Computed values

With r2SCAN+rVV10, we obtain for the (0001) surface of TlErS2 (R-3m) (ending in half a plane of Tl over S, from the bulk band edges) (remark: 4f levels left out) a conduction band minimum below the vacuum level of 2.40 eV.